Calculated properties

CuNiTe [P4/nmm] was studied in DFT-r2SCAN (remark: with most of the surface rearranged), where its mean surface energy of the equilibrium shape equals 0.54 J/m², its flatness of the equilibrium shape equals 1.27, its elongation of the equilibrium shape equals 1 and its formation energy of a 5 nm particle equals 0.021 eV per atom.
HgLa4N30Y26 [P4/mmm] was studied in DFT-r2SCAN, where its mean surface energy of the equilibrium shape equals 0.27 J/m², its share of the equilibrium shape on its main form of face equals 80 %, its flatness of the equilibrium shape equals 8.02, its elongation of the equilibrium shape equals 1, its sphericity of the equilibrium shape equals 0.48 and its formation energy of a 5 nm particle equals -1.768 eV per atom.
Within DFT-r2SCAN, PdRhSi [F-43m] is found to have a mean surface energy of the equilibrium shape of 1.73 J/m², a share of the equilibrium shape on its main form of face of 53 %, a flatness of the equilibrium shape of 1, an elongation of the equilibrium shape of 1, a sphericity of the equilibrium shape of 0.94 and a formation energy of a 5 nm particle of -0.551 eV per atom.
Within DFT-r2SCAN, C3Nb2Y [P-3m1] is found to have a mean surface energy of the equilibrium shape of 1.28 J/m², a share of the equilibrium shape on its main form of face of 100 %, a flatness of the equilibrium shape of 1, an elongation of the equilibrium shape of 1.02, a sphericity of the equilibrium shape of 0.81 and a formation energy of a 5 nm particle of -0.444 eV per atom.
Within DFT-r2SCAN, Sc6Sb3N5 [P-3m1] is found to have a mean surface energy of the equilibrium shape of 0.42 J/m², a share of the equilibrium shape on its main form of face of 71 %, a flatness of the equilibrium shape of 4.74 and an elongation of the equilibrium shape of 1.
Within DFT-r2SCAN, anatase HfO2 [I4_1/amd] is found to have a mean surface energy of the equilibrium shape of 1.14 J/m², a flatness of the equilibrium shape of 1, an elongation of the equilibrium shape of 1.26, a sphericity of the equilibrium shape of 0.88 and a formation energy of a 5 nm particle of -3.632 eV per atom.
Within DFT-r2SCAN, Ti4Ni2N [Fd-3m] is found to have a mean surface energy of the equilibrium shape of 2.57 J/m², a flatness of the equilibrium shape of 1, an elongation of the equilibrium shape of 1, a sphericity of the equilibrium shape of 0.98 and a formation energy of a 5 nm particle of -0.644 eV per atom.
Within r2SCAN+rVV10, Ba2Sb [I4/mmm] is found to have a mean surface energy of the equilibrium shape of 0.48 J/m², a share of the equilibrium shape on its main form of face of 33 %, a flatness of the equilibrium shape of 1, an elongation of the equilibrium shape of 1.05, a sphericity of the equilibrium shape of 0.91 and a formation energy of a 5 nm particle of -0.932 eV per atom.